- clean Ge(001)-(2×1) apart from the reaction site, reaction Si2H5* → SiH(SiH3)* + H* (decomposition of an adsorbed fragment; the group's H moves to a surface Ge atom that is bonded to its site, and its Si atom bonds to a surface Ge atom that is bonded to its site) at neighbouring atoms of two dimers in one row (Ge-Si2H5 and Ge-H), 2.56 nm² cell: RPBE//r²SCAN+rVV10 (remark: r2SCAN+rVV10 missed its lab check on barriers; a state with two lone dangling bonds may have a lower, spin-polarized form) activation barrier (largest rise from a minimum to a saddle) 0.65 eV, reverse barrier 0.38 eV
- subsurface interstitial Cl under the Co/Si-terminated CoSi2(110) surface, 1.2 Cl atoms/nm², most stable site up to 2.15 Å deep: rev-vdW-DF2 (remark: metastable, as a structure with a displaced host atom lies over 1 eV lower) height of Cl above the clean surface's top atoms -2.34 Å, distance from Cl to the nearest Co 2.06 Å, distance from Cl to the nearest Si 2.17 Å, Bader charge of Cl -0.89 e